intermetallic CoRhNiAg in #35 by optPBE-vdW → magnetic moment 0.73 μB/atom